{"compound": "tetradymite (Bi2Te2S)", "space_group": "R-3m", "system": "-3% uniaxial strain along [11-20]", "method": "r2SCAN+rVV10", "remark": "without LO-TO splitting", "highest phonon wavenumber at q = 0 (without LO–TO splitting) [1/cm]": 207}
{"compound": "Sc2Cu2C", "space_group": "R-3m", "method": "DFT-HSE06", "average DOS within approximately ±0.2 eV of the Fermi level [states/eV per atom]": 0.338}
{"compound": "Na3AlAsP", "space_group": "C2/m", "method": "PET-OMAD-S+D3(BJ) (machine-learned potential)", "remark": "doubtful: it relaxed to a cell whose proportions differ from the given one's by over 8%", "average volume per atom [Å³ per atom]": 21.1}
{"compound": "CaLaNi2Si4", "space_group": "Amm2", "method": "DFT-HSE06", "lowest zone-center optical phonon frequency (negative if imaginary) [1/cm]": 112.1}
{"compound": "CdHfN2", "space_group": "R-3m", "system": "+1.6% biaxial strain in the (0001) plane", "method": "DFT-r2SCAN", "lattice strain Δd/d0 of the (0001) planes [%]": -1.058}
{"compound": "Nb2W3", "space_group": "R-3m", "method": "PET-OMAD-S (machine-learned potential)", "remark": "without LO-TO splitting", "highest phonon wavenumber at q = 0 (without LO–TO splitting) [1/cm]": 239}
{"compound": "Mn2FeGa", "space_group": "F-43m", "method": "DFT (LDA)", "remark": "doubtful", "average volume per atom [Å³ per atom]": 11.0}
{"compound": "LaIr3Pt2", "space_group": "P6/mmm", "method": "DFT-PBEsol", "bulk modulus B0 [GPa]": 234}
{"compound": "Pt3In", "space_group": "I4/mmm", "method": "HSEsol+SOC", "calculated band gap [eV]": 0.00, "observed": "Pt3In (Cu3Au type, Pm-3m): band gap = 0 eV (a metal, no gap)"}
{"compound": "CaHgO2", "space_group": "R-3m", "system": "+3% uniaxial strain along [11-20]", "method": "DFT-HSE06", "calculated direct band gap [eV]": 4.288, "E_strain [meV per atom]": 3.371, "longitudinal stress in uniaxial tension (+) or compression (−) [GPa]": 2.185}
{"compound": "TiTa2V3N6", "space_group": "P3m1", "system": "on the lattice of TiTa2Nb3N6", "method": "r2SCAN+D3(BJ)", "average DOS within approximately ±0.4 eV of the Fermi level [states/eV per atom]": 0.228, "spin polarization P close to the Fermi level [%]": -26.73, "largest atomic spin magnetic moment [μ_B]": 0.575}
{"compound": "Mg4HfSiO8", "space_group": "F-43m", "method": "PET-OMat-S (machine-learned potential)", "average volume per atom [Å³ per atom]": 10.8}